Simulation summary

Task: estimate the HSE06 hybrid DFT result for Ba3La4O9 (R3, no. 146).
Answer: a 6.342 Å, length of lattice vector c 27.01 Å, density 5.884 g/cm3, average nearest-neighbor distance 2.399 Å and average nearest-neighbor distance around Ba (CN = 3) 2.638 Å

Task: estimate the DFT (PBEsol) result for a neutral palladium vacancy defect (Va_Pd) (site 2 of 5) in VPd14Ga (P4/mmm, no. 123) (32-atom host supercell, chemical potentials taken from the elemental phases).
Answer: E_form 1.56 eV

Q: What does DFT (PBEsol) give for the (100) surface plane of Sr2Ca2Mg (I4/mmm, no. 139) (6.2-Å-thick slab)?
A: The D(E) averaged from about 0.2 eV below to about 0.2 eV above E_F is 1.332 states/eV per atom.

Task: estimate the DFT (PBEsol) result for the (100) surface of Pd5Au (Cmmm) (7.8 Å film).
Answer: γ_surf 1.83 J m⁻²

Q: What does DFT (PBEsol) give for the (0001) surface plane of Mg7In2 (P-31m, no. 162) (7.8-Å-thick slab)?
A: The work function φ is 3.87 eV.

Task: estimate the DFT-LDA result for a two-dimensional crystal of V2Sn2S3Se5 (Cm, no. 8) (1L) (remark: doubtful).
Answer: work function φ 5.80 eV

Task: estimate the DFT (PBEsol) result for AuSb (Pnma, no. 62).
Answer: a 8.203 Å, lattice parameter b 3.816 Å and length of lattice vector c 5.581 Å

Q: What does v2-sregTM give for a vanadium-for-titanium substitution in Ti2Al5 (I4/mmm, no. 139) (site fraction 1/10)?
A: The D(E) averaged from about 0.4 eV below to about 0.4 eV above E_F is 0.692 states/eV per atom.

Task: estimate the r2SCAN meta-GGA result for Ta3Nb3W (Cm, no. 8).
Answer: average nearest-neighbor distance around Ta (CN = 8) 2.856 Å and average nearest-neighbor distance around Nb (CN = 8) 2.846 Å

Q: What does r2SCAN+rVV10 give for Ge substituting for P (site 1 of 6) in In4Ga3P6As (R3m) (1 in 18) (remark: doubtful: the moment doesn't fit the electron count, so bands are partly filled on this k-mesh)?
A: The net magnetic moment of the simulation cell (spin only) is 0.545 μB and the maximum local spin moment is 0.055 μB.

Q: What does DFT (PBEsol) give for the (11-20) surface plane of Ag6Cu (R-3, no. 148) (11.2-Å-thick slab)?
A: The D(E) averaged from about 0.2 eV below to about 0.2 eV above E_F is 0.306 states/eV per atom.

Task: estimate the r2SCAN meta-GGA result for neutral arsenic on the antimony site (As_Sb) (site 1 of 2) in Al6P3AsSb2 (Pm, no. 6) (24-atom supercell).
Answer: average outward movement of the atoms coordinating the defect site -0.144 Å and max. displacement of host atoms 0.163 Å